First-principles data

Q: What does hybrid DFT (HSE06) give for SrGe2I5Br [Cm] (remark: doubtful: it includes the strain energy of another functional's geometry)?
A: The energy of mixing from SrGe2Br6 and SrGe2I6 in the C2/m structure is 13.90 meV/atom.

Q: What does PET-OMAD-S (machine-learned potential) give for HgZn3Se4 [P3m1] (remark: without LO-TO splitting)?
A: The highest zone-center phonon frequency is 231 cm-1.